{"formula": "Ni2P2Se5S", "case": "two-dimensional structure", "xc": "PBE", "remark": "not the ground state; doubtful: the cell and its end members may not have kept one structure", "mixing energy relative to isostructural NiPS3 and NiPSe3 sheets [meV atom⁻¹]": 2.822}
{"formula": "ZnHg4Te5", "sg": "No. 119", "case": "(100) facet, 9.3 Å thick", "xc": "LDA", "ionization energy [eV]": 5.2}
{"formula": "Pt3Se4S2", "sg": "R3", "case": "sheet, 1 layer", "xc": "LDA", "formation energy from the elements [eV per atom]": -0.4}
{"formula": "tetragonal InTlSe2", "case": "(101) facet, 10.4 Å thick", "xc": "PBEsol", "nearest-neighbor distance averaged over all atoms [angstrom]": 2.697, "z_max − z_min of the slab's atomic positions [angstrom]": 8.600, "minimum interatomic distance [angstrom]": 2.443}
{"formula": "GeSiO4", "sg": "No. 31", "case": "(100) facet, 7.0 Å thick", "xc": "PBE", "ionization energy [eV]": 6.7}
{"formula": "GaGeTe", "case": "neutral tellurium-site vacancy in a sheet, 24-atom host supercell, chemical potentials taken from the elemental phases", "xc": "PBEsol", "formation enthalpy [eV]": 2.5}
{"formula": "rhombohedral CsGeBr3", "sg": "R3m", "case": "Ga substituting for Ge, 1 in 7", "xc": "PBE", "remark": "doubtful: it includes the strain energy of another functional's geometry", "ΔE_sub [eV]": 0.2}
{"formula": "LaSiGeTaO8", "sg": "No. 119", "xc": "PBEsol", "directionally averaged hole effective mass (harmonic mean) [m_e]": 1.196, "isotropic shear modulus μ (Hill approximation) [GPa]": 74.07, "Hill-averaged Young's modulus [GPa]": 197.0, "C11 [GPa]": 354.9, "C12 [GPa]": 59.88, "C13 [GPa]": 133.0}
{"formula": "Fe3Mn", "sg": "No. 187", "case": "(11-20) facet, 4.9 Å thick", "xc": "PBEsol", "remark": "doubtful", "surface energy σ [J m⁻²]": 4.0}
{"formula": "W2SSe3", "sg": "No. 12", "xc": "PET-MAD-S 1.6+D3(BJ) (machine-learned potential)", "cell volume per atom [A^3/atom]": 20}
{"formula": "InGaN2", "sg": "No. 166", "case": "(11-20) facet, 7.9 Å thick", "xc": "PBE", "nearest-neighbor distance averaged over all atoms [angstrom]": 2.111, "z_max − z_min of the slab's atomic positions [angstrom]": 6.655, "minimum interatomic distance [angstrom]": 2.039}
{"formula": "GaInPAs", "sg": "No. 25", "case": "cadmium-for-indium substitution, substituted fraction x = 1/8", "xc": "PBE+D3", "computed energy of the lowest unoccupied state relative to the highest occupied state [eV]": 0.000}
{"formula": "RuVO4", "sg": "No. 14", "xc": "LDA", "cell parameter a [angstrom]": 4.750, "lattice constant b [angstrom]": 4.733, "length of lattice vector c [angstrom]": 4.742, "ρ [g/cm3]": 6.729, "nearest-neighbor distance averaged over all atoms [angstrom]": 1.915, "∠(a, c) of the conventional cell [°]": 90.45}
{"formula": "Sc2F3Br3", "case": "tellurium-for-bromine substitution in a sheet, substituted fraction x = 1/12", "xc": "HSE03", "remark": "doubtful", "electron affinity [eV]": 4.3}
{"formula": "CrCl3", "case": "two-dimensional structure", "xc": "PW91", "net magnetic moment μ [μ_B/atom]": 0.8}
{"formula": "Ga5P2As2Sb", "sg": "No. 119", "case": "(100) facet, 8.0 Å thick", "xc": "PET-OMat-S (machine-learned potential)", "surface energy σ [J m⁻²]": 0.5}
{"formula": "Ni2FeMn", "sg": "No. 47", "case": "(110) facet, 4.0 Å thick", "xc": "PBEsol", "remark": "not the ground state", "density of states within about 0.2 eV of the Fermi energy [states/eV per atom]": 0.958, "spin polarization P close to the Fermi level [%]": -48.76, "largest local spin magnetic moment μ_spin [μB]": 3.498}
{"formula": "ZnMg3O4", "sg": "No. 123", "case": "neutral oxygen-site vacancy (site 3 of 3), +1.6% biaxial strain in the (001) plane, 32-atom supercell", "xc": "PBE", "mean outward displacement of first-shell atoms from the defect site [angstrom]": -0.026, "maximum host-atom displacement Δr_max [angstrom]": 0.275}
{"formula": "MgH2WO5", "sg": "P-1", "xc": "r2SCAN", "computed bandgap energy [eV]": 5.1}
{"formula": "fluorite-type CoSi2", "case": "(111) facet, 18.4 Å thick", "xc": "r2SCAN", "density of states within about 0.2 eV of the Fermi energy [states/eV per atom]": 0.453}
{"formula": "Hf4CN3", "sg": "No. 221", "xc": "AM05", "density of states within about 0.4 eV of the Fermi energy [states/eV per atom]": 0.282}
{"formula": "GeSi2N4", "sg": "No. 11", "case": "(010) facet, 7.4 Å thick", "xc": "CHGNet 0.3.0 (machine-learned potential)", "surface energy σ [J m⁻²]": 1.9}
{"formula": "V4ScN5", "sg": "No. 123", "case": "(101) facet, 8.5 Å thick", "xc": "PBEsol", "remark": "doubtful: it includes the strain energy of another functional's geometry", "surface energy σ [J m⁻²]": -0.4}
{"formula": "SnAgAu2", "sg": "No. 187", "case": "arsenic-for-tin substitution, substituted fraction x = 1/8", "xc": "PBE", "remark": "doubtful: it includes the strain energy of another functional's geometry", "ΔE_sub [eV]": 0.6}
{"formula": "AlBaGe", "sg": "No. 187", "xc": "PBE", "cell volume per atom [A^3/atom]": 29}
{"formula": "ZrN", "case": "film, in (10-10) orientation,, t ≈ 8 Å, outermost Zr atoms replaced with Hf", "xc": "vdW-DF-C09", "density of states within about 0.2 eV of the Fermi energy [states/eV per atom]": 0.361}
{"formula": "HfSi2GeO8", "sg": "No. 2", "xc": "PBE", "directionally averaged hole effective mass (harmonic mean) [m_e]": 1.651, "energy relative to the composition-weighted average of Hf3GeO8 and Si3GeO8 in their C2/m forms [meV atom⁻¹]": 75.79}
{"formula": "rock-salt TiN", "sg": "No. 225", "xc": "PBE", "density of states within about 0.2 eV of the Fermi energy [states/eV per atom]": 0.424, "average Fermi velocity [10⁵ m/s]": 7.038}
{"formula": "ZrSe3", "sg": "No. 11", "case": "two-dimensional structure, 2-layer", "xc": "r²SCAN+rVV10", "electron affinity [eV]": 5.0}
{"formula": "ZnMgBr3Cl", "sg": "No. 2", "xc": "PET-OMat-S+D3(BJ) (machine-learned potential)", "compression modulus [GPa]": 23}
{"formula": "Ru2YP2", "sg": "No. 139", "case": "(100) facet, 4.0 Å thick", "xc": "PBEsol", "surface energy σ [J m⁻²]": 2.2}
{"formula": "TiO2", "sg": "No. 180", "case": "(11-20) facet, 9.5 Å thick", "xc": "HSE06", "electron affinity [eV]": 3.7, "measured": "TiO2 (rutile, P42/mnm): electron affinity = 4 eV (single crystal, vacuum-reduced n-type, derived using Au work function 4.9 eV, Au Schottky barrier height)"}